DFT results

1T-SiTe2, uniaxial [11-20] strain of +1% / rVV10 (remark: without LO-TO splitting) / highest optical phonon frequency at Γ: 268 cm⁻¹
O1-NiO2 in P-3m1, +3% shear strain between [11-20] and [0001] / LDA+U (remark: doubtful: it relaxed to a cell whose proportions differ from the given one's by over 8%; without LO-TO splitting) / highest optical phonon frequency at Γ: 695 cm⁻¹
Cd1 O3 Sr2 in Imm2, biaxial ε∥ = +0.8%, (001) plane / r2SCAN (remark: without LO-TO splitting) / highest optical phonon frequency at Γ: 475 cm⁻¹
In3 Zr1 in I4/mmm / MS-PBEl / mean atomic volume: 22.3 Å³/atom
Ir5 Rh1 Si4 in C2/m, biaxial ε∥ = +2.4%, (001) plane / PET-OMat-S (machine-learned potential) / ΔE vs. the undeformed cell: 25.16 meV atom⁻¹ / direction-averaged in-plane stress σip (positive for tension): 11.23 GPa
MgCd2ZnSO3 in Pm, -0.8% uniaxial strain along [010] / HSE12s / computed band-gap energy: 1.82 eV
O1 Se3 Sr4 in R-3m / r2SCAN / E_form: -2.40 eV/atom
Bi1 Cs1 Li1 Rb1 in P2_1/m / r2SCAN (remark: doubtful) / hole effective mass (harmonic mean over directions): 2.223 m0
Ga1 Nb6 Rh1 in Pm-3 / HSE06 (remark: without LO-TO splitting) / highest optical phonon frequency at Γ: 273 cm⁻¹
Cd1 Si1 Sr1 in P6_3/mmc, at the lattice parameters of SrZnSi / SCAN / mean density of states in a window of roughly ±0.2 eV centred on EF: 0.310 states/eV per atom
As4 Ga3 In2 N1 in R3m / r2SCAN / mean atomic volume: 22.3 Å³/atom
LaSc2H3At6 in Cm / BEEF-vdW / mean atomic volume: 30.2 Å³/atom
stannite Cu2CdSnSe4 in I-42m, +4.5% uniaxial strain along [001] / BLYP+D3 / lowest zone-center optical phonon frequency (negative if imaginary): 42.92 cm⁻¹
Al1 In5 N3 P3 in P3m1, shear strain of +3.6% between the [0001] and [1-100] directions / r2SCAN+SOC / mean density of states in a window of roughly ±0.4 eV centred on EF: 0.053 states/eV per atom / ΔE vs. the undeformed cell: 2.559 meV atom⁻¹ / shearing stress: 1.171 GPa
La2 Pt1 Si3 in Imm2 / r2SCAN / E_form: -1.05 eV/atom
Hf2 O1 Si1 in P6_3/mmc, biaxial ε∥ = +1.5%, (0001) plane / SG4 / mean atomic volume: 14.4 Å³/atom